Calculated properties

Calculations on the aqueous cleavage of the Si-F bond of Si(OSiH3)(OH)2-F (a cluster model of fluorinated SiO2) by water (3 further explicit waters, in pure water, associative path) with ωB97M-V/C-PCM//B3LYP-D4 (remark: this method missed its lab check) yield a G(reactant complex) − G(separated reactants) at 25 °C of 10.5 kJ mol⁻¹, a free energy of the Si–O bond-forming transition state TS1 relative to the isolated reactants at 25 °C of 39.3 kJ mol⁻¹, a relative free energy ΔG of the adduct IM1 at 25 °C (separated reactants taken as zero) of 32.9 kJ mol⁻¹, a Gibbs free energy of the second transition state (H transfer) relative to the separated reactants at 25 °C of 54.4 kJ mol⁻¹, a relative free energy at 25 °C of the adduct formed as the second intermediate, with the sum of the isolated reactants set to zero of 53.4 kJ mol⁻¹ and a ΔG‡ for Si-F bond cleavage via TS3 measured from the separated reactants at 25 °C of 78.2 kJ mol⁻¹.
With r2SCAN-D4/SMD//B3LYP-D4, we obtain for the aqueous cleavage of the Si-H bond of Si(OSiH3)(SiH3)2-H (a cluster model of silicon's native oxide) by water (3 further explicit waters, in pure water, associative path) (remark: this method missed its lab check) a G(reactant complex) − G(separated reactants) at 25 °C of 23.2 kJ mol⁻¹, a ΔG$_{IM}$ relative to the sum of the isolated reactants (adduct intermediate, T = 25 °C) of 82.4 kJ mol⁻¹, a Gibbs energy change from the separated reactants to transition state 2 (Si–H bond scission accompanied by hydrogen transfer) at 25 °C of 73.7 kJ mol⁻¹ and a Gibbs free energy of the product complex relative to the separated reactants at 25 °C of -63.4 kJ mol⁻¹.
With PBE0-D3(BJ)/SMD//B3LYP-D4, we obtain for the aqueous cleavage of the Si-O bond of Si(OCH3)2(CH=CH2)-OCH3 by OH⁻ (3 further explicit waters, etchant at 1 mol/L, associative path) (remark: this method missed its lab check) a G(reactant complex) − G(separated reactants) at 25 °C of 34.1 kJ mol⁻¹, a free energy of the Si–O bond-forming transition state TS1 relative to the isolated reactants at 25 °C of 75.6 kJ mol⁻¹, a ΔG$_{IM}$ relative to the sum of the isolated reactants (adduct intermediate, T = 25 °C) of 30.0 kJ mol⁻¹, a Gibbs free energy of TS2 (Si–O bond cleavage with H transfer) relative to the separated reactants at 25 °C of 45.9 kJ mol⁻¹ and a Gibbs free energy of the product complex relative to the separated reactants at 25 °C of -14.5 kJ mol⁻¹.
With PBE0-D3(BJ)/SMD//B3LYP-D4, we obtain for the aqueous cleavage of the Si-C bond of Si(OH)3-C≡CH (a cluster model of a low-k film, as made or after a plasma) by acid hydrolysis with H3O⁺ (3 further explicit waters, etchant at 1 mol/L, associative path) (remark: this method missed its lab check; probably too high, as the hydronium must stay beside the bond) a G(reactant complex) − G(separated reactants) at 25 °C of 24.7 kJ mol⁻¹, a free energy of the Si–O bond-forming transition state TS1 relative to the isolated reactants at 25 °C of 82.9 kJ mol⁻¹, a ΔG$_{IM}$ relative to the sum of the isolated reactants (adduct intermediate, T = 25 °C) of 76.5 kJ mol⁻¹, a Gibbs free energy of TS2 (Si–C bond cleavage with 3 H transfers) relative to the separated reactants at 25 °C of 143.5 kJ mol⁻¹ and a Gibbs free energy of the product complex relative to the separated reactants at 25 °C of -23.3 kJ mol⁻¹.
Calculations on the cleavage of the Sn–O bond by aqueous F⁻ in the Sn(OH)$_{3}$-OSn(OH)$_{3}$ cluster model of SnO$_{2}$ (1 further explicit water, etchant at 1 mol/L, a path on which the metal first binds the new group) with r2SCAN-D4/SMD//B3LYP-D4 (remark: this method missed its lab check; includes the metal's uptake of water; the metal may hold too few waters; with so few waters the separated reactants lie too high, so the etchant seems too reactive; forms with a further bridge, which can be much lower, were left out) yield a G(reactant complex) − G(separated reactants) at 25 °C of -62.9 kJ mol⁻¹, a Gibbs free energy of the first intermediate (bond intact, new non-water ligand on the metal) relative to the separated reactants at 25 °C of -106.8 kJ mol⁻¹, a Gibbs free energy of the second transition state (H transfer) relative to the separated reactants at 25 °C of -63.6 kJ mol⁻¹, a relative Gibbs energy ΔG of INT2 (bond uncleaved, incoming non-water group bound to the metal, 25 °C, separated reactants as zero) of -122.3 kJ mol⁻¹, a ΔG‡ for Sn-O bond cleavage via TS3 measured from the separated reactants at 25 °C of -57.1 kJ mol⁻¹ and a Gibbs free energy of the product complex relative to the separated reactants at 25 °C of -61.1 kJ mol⁻¹.
Calculations on the breaking of the Hf-O bond in a cluster model of HfO$_{2}$, Hf(OH)$_{2}$F-OHf(OH)$_{3}$, on reaction with OH⁻ in the aqueous phase (3 further explicit waters, etchant at 1 mol/L, hydrolysis) with ωB97M-V/C-PCM//B3LYP-D4 (remark: this method missed its lab check; includes the metal's uptake of water; the metal may hold too few waters; forms with a further bridge, which can be much lower, were left out) yield a G(reactant complex) − G(separated reactants) at 25 °C of -230.1 kJ mol⁻¹, a Gibbs free energy of activation for Hf–O bond cleavage at 25 °C relative to the separated reactants of -167.3 kJ mol⁻¹ and a Gibbs free energy of the product complex relative to the separated reactants at 25 °C of -167.2 kJ mol⁻¹.
Calculations on the oxidative attack of aqueous HO$_{2}$⁻ on the Ge–Si bond of the GeH$_{2}$(SiH$_{3}$)–SiH$_{3}$ cluster model of SiGe (3 further explicit waters, etchant at 1 mol/L, multistep oxidation) with ωB97M-V/SMD//B3LYP-D4 (remark: this method missed its lab check) yield a G(reactant complex) − G(separated reactants) at 25 °C of 15.1 kJ mol⁻¹, a free energy of the Si–O bond-forming transition state TS1 relative to the isolated reactants at 25 °C of 34.1 kJ mol⁻¹, a Gibbs energy change on forming the intermediate (bond not yet broken) from the isolated reactants at 25 °C of 12.9 kJ mol⁻¹, a Gibbs energy of the second transition state relative to the separated reactants (Ge-O forms, Ge-Si breaks and O-O breaks, 25 °C) of 44.2 kJ/mol and a Gibbs free energy of the product complex relative to the separated reactants at 25 °C of -417.6 kJ mol⁻¹.
With ωB97M-V/C-PCM//B3LYP-D4, we obtain for the breaking of the Si-N bond by HF$_{2}$⁻(aq) in SiN_x modeled as the cluster Si(NH$_{2}$)(OH)$_{2}$-NHSiH$_{3}$ (3 further explicit waters, etchant at 1 mol/L, associative path) (remark: this method missed its lab check) a G(reactant complex) − G(separated reactants) at 25 °C of 15.4 kJ mol⁻¹, a free energy of the Si–F bond-forming transition state TS1 relative to the isolated reactants at 25 °C of 39.3 kJ mol⁻¹, a relative free energy ΔG of the adduct IM1 at 25 °C (separated reactants taken as zero) of -23.2 kJ mol⁻¹, a relative free energy at 25 °C of the adduct formed as the second intermediate, with the sum of the isolated reactants set to zero of 36.0 kJ mol⁻¹, an Int3 adduct free energy vs. free reactants (25 °C) of 17.4 kJ mol⁻¹ and a Gibbs free energy of the fourth transition state (Si-N bond cleavage) relative to the separated reactants at 25 °C of 25.4 kJ mol⁻¹.
With LC-ωPBE-D3(BJ)/SMD//B3LYP-D4, we obtain for the aqueous cleavage of the Si-C bond of Si(CH3)2(OH)-CH3 (a cluster model of a low-k organosilicate) by OH⁻ (3 further explicit waters, etchant at 1 mol/L, direct path with no adduct) (remark: this method missed its lab check) a G(reactant complex) − G(separated reactants) at 25 °C of 10.5 kJ mol⁻¹, a Gibbs energy of the transition state relative to the separated reactants (Si-O forms, Si-C breaks and H transfer, 25 °C) of 161.8 kJ/mol and a Gibbs free energy of the product complex relative to the separated reactants at 25 °C of -86.1 kJ mol⁻¹.
With r2SCAN-D4/SMD//B3LYP-D4, we obtain for the aqueous cleavage of the Si-Si bond of SiH2(OH)-SiH2OH (a cluster model of silicon) by F⁻ (3 further explicit waters, etchant at 1 mol/L, associative path) (remark: this method missed its lab check) a G(reactant complex) − G(separated reactants) at 25 °C of 1.6 kJ mol⁻¹, a free energy of the Si–F bond-forming transition state TS1 relative to the isolated reactants at 25 °C of 26.2 kJ mol⁻¹, a relative free energy ΔG of the adduct IM1 at 25 °C (separated reactants taken as zero) of 22.5 kJ mol⁻¹, a Gibbs energy change from the separated reactants to transition state 2 (Si–Si bond scission) at 25 °C of 62.6 kJ mol⁻¹, a ΔG of the second intermediate vs. separated reactants (bond broken, new group bound to the center, 25 °C) of 48.7 kJ mol⁻¹ and a Gibbs free energy of the product complex relative to the separated reactants at 25 °C of -98.8 kJ mol⁻¹.
With PBE0-D3(BJ)/SMD//B3LYP-D4, we obtain for neutral Si–N bond hydrolysis in Si(CH$_{2}$SiH$_{3}$)(OH)$_{2}$–NHSiH$_{3}$ (SiCN cluster model) in water (3 further explicit waters, in pure water, direct path with no adduct) (remark: this method missed its lab check) a G(reactant complex) − G(separated reactants) at 25 °C of 7.8 kJ mol⁻¹, a G$_{rel}$ of the TS (Si–O formation + Si–N scission + 3 H transfers, 25 °C, zero at isolated reactants) of 93.0 kJ mol⁻¹ and a Gibbs free energy of the product complex relative to the separated reactants at 25 °C of -23.0 kJ mol⁻¹.
Calculations on the aqueous cleavage of the Si-N bond of Si(OH)3-NH2 (a cluster model of silicon nitride) by F⁻ (no further explicit waters, etchant at 1 mol/L, associative path) with r2SCAN-D4/SMD//B3LYP-D4 (remark: this method missed its lab check; with so few waters the separated reactants lie too high, so the etchant seems too reactive) yield a G(reactant complex) − G(separated reactants) at 25 °C of -41.8 kJ mol⁻¹, a free energy of the Si–F bond-forming transition state TS1 relative to the isolated reactants at 25 °C of 12.6 kJ mol⁻¹, a ΔG$_{IM}$ relative to the sum of the isolated reactants (adduct intermediate, T = 25 °C) of -30.6 kJ mol⁻¹ and a Gibbs free energy of the product complex relative to the separated reactants at 25 °C of -83.4 kJ mol⁻¹.
Calculations on the reaction in which peracetic acid oxidizes the Ge–Sn bond of the GeSn model cluster GeH$_{2}$(OH)–SnH$_{3}$ in water (3 further explicit waters, etchant at 1 mol/L, one-step oxidation) with PBE0-D3(BJ)/SMD//B3LYP-D4 (remark: this method missed its lab check) yield a G(reactant complex) − G(separated reactants) at 25 °C of 13.4 kJ mol⁻¹, a ΔG(separated reactants → TS, 25 °C) for concerted formation of Ge–O and Sn–O and cleavage of Ge–Sn and O–O of 102.4 kJ mol⁻¹ and a Gibbs free energy of the product complex relative to the separated reactants at 25 °C of -353.0 kJ mol⁻¹.
With PBE0-D3(BJ)/SMD//B3LYP-D4, we obtain for the aqueous cleavage of the Ge-Si bond of Ge(GeH3)(SiH3)(OH)-SiH3 (a cluster model of SiGe) by water (3 further explicit waters, in pure water, direct path with no adduct) (remark: this method missed its lab check) a G(reactant complex) − G(separated reactants) at 25 °C of 9.7 kJ mol⁻¹, a ΔG(separated reactants → TS, 25 °C) for concerted Ge–O formation, Ge–Si cleavage and H transfer of 161.6 kJ mol⁻¹ and a Gibbs free energy of the product complex relative to the separated reactants at 25 °C of 16.4 kJ mol⁻¹.
Calculations on the aqueous cleavage of the Si-N bond of Si(NH2)3-NHSiH3 (a cluster model of silicon nitride) by HF with HCl (3 further explicit waters, etchant at 1 mol/L, its parts already together, associative path) with LC-ωPBE-D3(BJ)/SMD//B3LYP-D4 (remark: this method missed its lab check) yield a G(reactant complex) − G(separated reactants) at 25 °C of -44.1 kJ mol⁻¹, a free energy of the Si–F bond-forming transition state TS1 relative to the isolated reactants at 25 °C of -29.0 kJ mol⁻¹, a relative free energy ΔG of the adduct IM1 at 25 °C (separated reactants taken as zero) of -121.2 kJ mol⁻¹, a ΔG(separated reactants → transition state 2) for forming the Si–O bond at 25 °C of -60.7 kJ mol⁻¹, a relative free energy at 25 °C of the adduct formed as the second intermediate, with the sum of the isolated reactants set to zero of -74.6 kJ mol⁻¹ and a ΔG(TS3, 2 H transfers) vs. separated reactants at 25 °C of -75.0 kJ mol⁻¹.
With DLPNO-CCSD(T)/CBS//B3LYP-D4 plus ωB97M-V/SMD solvation, we obtain for water-induced Si–Si bond scission in the Si(SiH$_{3}$)$_{2}$(OH)-SiH$_{3}$ cluster model of silicon in aqueous solution (1 further explicit water, in pure water, direct path with no adduct) (remark: this method missed its lab check) a G(reactant complex) − G(separated reactants) at 25 °C of 14.4 kJ mol⁻¹, a Gibbs energy of the transition state relative to the separated reactants (Si-O forms, Si-Si breaks and H transfer, 25 °C) of 145.7 kJ/mol and a Gibbs free energy of the product complex relative to the separated reactants at 25 °C of -63.1 kJ mol⁻¹.
Calculations on the aqueous cleavage of the Ge-Ge bond of GeH2F-GeH3 (a cluster model of germanium) by F⁻ (3 further explicit waters, etchant at 1 mol/L, direct path with no adduct) with ωB97M-V/C-PCM//B3LYP-D4 (remark: this method missed its lab check) yield a G(reactant complex) − G(separated reactants) at 25 °C of 48.1 kJ mol⁻¹, a Gibbs energy of the first transition state relative to the separated reactants (Ge-F forms, Ge-O forms and Ge-Ge breaks, 25 °C) of 109.1 kJ/mol, a Gibbs energy with respect to the infinitely separated reactants of the intermediate with the bond cleaved and a new group attached to the centre at 25 °C of 101.7 kJ mol⁻¹, a Gibbs free energy of the second transition state (H transfer) relative to the separated reactants at 25 °C of 112.7 kJ mol⁻¹ and a Gibbs free energy of the product complex relative to the separated reactants at 25 °C of 0.8 kJ mol⁻¹.
Calculations on the breaking of the Si-N bond in a cluster model of SiCN, Si(CH$_{3}$)$_{3}$-NHSiH$_{3}$, by HF with H$_{3}$O⁺ participation in the aqueous phase (3 further explicit waters, etchant at 1 mol/L, its parts already together, direct path with no adduct) with ωB97M-V/C-PCM//B3LYP-D4 (remark: this method missed its lab check) yield a G(reactant complex) − G(separated reactants) at 25 °C of -13.2 kJ mol⁻¹, a ΔG(separated reactants → TS, 25 °C) for concerted Si–F formation, Si–N cleavage and H transfer of 24.2 kJ mol⁻¹ and a Gibbs free energy of the product complex relative to the separated reactants at 25 °C of -72.0 kJ mol⁻¹.
With ωB97M-V/SMD//B3LYP-D4, we obtain for the aqueous cleavage of the Si-Si bond of SiH2(OH)-SiH2BH3⁻ (a cluster model of boron-doped silicon) by OH⁻ (3 further explicit waters, etchant at 1 mol/L, associative path) (remark: this method missed its lab check; continuum solvation is poor at so high a charge) a G(reactant complex) − G(separated reactants) at 25 °C of 5.5 kJ mol⁻¹, a free energy of TS1 (Si–O formation with H transfer) relative to the isolated reactants at 25 °C of 51.7 kJ mol⁻¹, a relative free energy ΔG of the adduct IM1 at 25 °C (separated reactants taken as zero) of 37.1 kJ mol⁻¹, a Gibbs energy change from the separated reactants to transition state 2 (Si–Si bond scission) at 25 °C of 91.5 kJ mol⁻¹, a ΔG of the second intermediate vs. separated reactants (bond broken, new group bound to the center, 25 °C) of 63.3 kJ mol⁻¹ and a Gibbs free energy change at 25 °C from the isolated reactants to the third transition state (transfer of hydrogen) of 64.9 kJ mol⁻¹.
With ωB97M-V/C-PCM//B3LYP-D4, we obtain for the aqueous-phase oxidation of Ge(SiH$_{3}$)(OH)$_{2}$-SiH$_{3}$ (a model cluster for SiGe) with HOCl at the Ge-Si bond (3 further explicit waters, etchant at 1 mol/L, multistep oxidation) (remark: this method missed its lab check) a G(reactant complex) − G(separated reactants) at 25 °C of 13.4 kJ mol⁻¹, a free energy of activation from the separated reactants to the first transition state at 25 °C (Si–O bond formation with 2 hydrogen transfers) of 66.8 kJ mol⁻¹, a relative Gibbs free energy of Int1 (bond unbroken, 25 °C, separated reactants = 0) of 43.4 kJ mol⁻¹, a Gibbs energy of the second intermediate relative to the separated reactants (with the bond whole, 25 °C) of 26.3 kJ/mol, a Gibbs energy of the third transition state relative to the separated reactants (Ge-O forms, Ge-Si breaks and O-Cl breaks, 25 °C) of 66.6 kJ/mol and a Gibbs free energy of the product complex relative to the separated reactants at 25 °C of -374.6 kJ mol⁻¹.
Calculations on the aqueous cleavage of the Ta-O bond of TaO(OH)2-OTaO(OH)2 (a cluster model of Ta2O5) by H2SO4 (3 further explicit waters, etchant at 1 mol/L, its parts already together, a path on which the metal first binds the new group) with r2SCAN-D4/SMD//B3LYP-D4 (remark: this method missed its lab check; includes the metal's uptake of water; the metal may hold too few waters; forms with a further bridge, which can be much lower, were left out) yield a G(reactant complex) − G(separated reactants) at 25 °C of -98.2 kJ mol⁻¹, a free energy of TS1 (Ta–O formation with H transfer) relative to the isolated reactants at 25 °C of -89.0 kJ mol⁻¹, a Gibbs free energy of the first intermediate (bond intact, new non-water ligand on the metal) relative to the separated reactants at 25 °C of -131.6 kJ mol⁻¹, a Gibbs free energy of the second transition state (H transfer) relative to the separated reactants at 25 °C of -101.8 kJ mol⁻¹, a relative Gibbs energy ΔG of INT2 (bond uncleaved, incoming non-water group bound to the metal, 25 °C, separated reactants as zero) of -101.1 kJ mol⁻¹ and a Gibbs free energy of the third intermediate (bond intact, new non-water ligand on the metal) relative to the separated reactants at 25 °C of -83.6 kJ mol⁻¹.
Calculations on the aqueous cleavage of the Zn-O bond of Zn(OH)(H2O)2-OGa(OH)2(H2O) (a cluster model of an oxide of In, Ga, Zn or Sn, such as IGZO or ITO) by HF2⁻ (3 further explicit waters, etchant at 1 mol/L, a path on which the metal first binds the new group) with ωB97M-V/SMD//B3LYP-D4 (remark: this method missed its lab check; includes the metal's uptake of water; the metal may hold too few waters; forms with a further bridge, which can be much lower, were left out) yield a G(reactant complex) − G(separated reactants) at 25 °C of -9.6 kJ mol⁻¹, a free energy of the Zn–F bond-forming transition state TS1 relative to the isolated reactants at 25 °C of 1.4 kJ mol⁻¹, a Gibbs free energy of the first intermediate (bond intact, new non-water ligand on the metal) relative to the separated reactants at 25 °C of -18.1 kJ mol⁻¹, a ΔG(separated reactants → transition state 2) for forming the Zn–F bond at 25 °C of -4.6 kJ mol⁻¹, a relative Gibbs energy ΔG of INT2 (bond uncleaved, incoming non-water group bound to the metal, 25 °C, separated reactants as zero) of -18.8 kJ mol⁻¹ and a ΔG‡ for Zn-O bond cleavage via TS3 measured from the separated reactants at 25 °C of -7.6 kJ mol⁻¹.
With ωB97M-V/C-PCM//B3LYP-D4, we obtain for HF-induced Si–N scission of Si(OSiH$_{3}$)(NH$_{2}$)$_{2}$-NHSiH$_{3}$ (SiON cluster model) in water (3 further explicit waters, etchant at 1 mol/L, associative path) (remark: this method missed its lab check) a G(reactant complex) − G(separated reactants) at 25 °C of 21.0 kJ mol⁻¹, a free energy of the Si–F bond-forming transition state TS1 relative to the isolated reactants at 25 °C of 25.6 kJ mol⁻¹, a relative free energy ΔG of the adduct IM1 at 25 °C (separated reactants taken as zero) of -33.6 kJ mol⁻¹, a Gibbs free energy of TS2 (Si–O bond formation and 2 H transfers) relative to the separated reactants at 25 °C of 32.5 kJ mol⁻¹, a relative free energy at 25 °C of the adduct formed as the second intermediate, with the sum of the isolated reactants set to zero of -52.2 kJ mol⁻¹ and an Int3 adduct free energy vs. free reactants (25 °C) of -9.8 kJ mol⁻¹.
With PBE0-D3(BJ)/SMD//B3LYP-D4, we obtain for the aqueous cleavage of the Si-C bond of Si(OSiH3)2(OH)-CH3 (a cluster model of a low-k organosilicate) by HF (3 further explicit waters, etchant at 1 mol/L, associative path) (remark: this method missed its lab check) a G(reactant complex) − G(separated reactants) at 25 °C of 21.9 kJ mol⁻¹, a free energy of activation from the separated reactants to the first transition state at 25 °C (Si–F bond formation with 2 hydrogen transfers) of 70.2 kJ mol⁻¹, a ΔG$_{IM}$ relative to the sum of the isolated reactants (adduct intermediate, T = 25 °C) of 63.8 kJ mol⁻¹, a Gibbs energy of the Si–C cleavage/H-transfer transition state (TS2) at 25 °C measured from the reactants at infinite separation of 169.5 kJ mol⁻¹ and a Gibbs free energy of the product complex relative to the separated reactants at 25 °C of -76.1 kJ mol⁻¹.